r2SCAN+rVV10 predicts that TlGaTe2 (space group P3m1) has a D_calc of 6.578 g/cm^3, a mean distance to the closest neighbouring atom of 2.705 Å, a unit cell dimension a of 4.222 Å, a lattice constant c of 17.31 Å and an average distance from the Tl site to its 4 nearest neighbors of 2.808 Å.

WC gives tetragonal Mn3Pt2 (space group P4/mmm) (-1% [100] uniaxial strain) (remark: not the ground state; doubtful) a N(E) within ~0.2 eV of E_F of 0.745 states/eV per atom, a spin polarization near E_F of 11.41 % and a maximum local spin moment of 3.805 μB.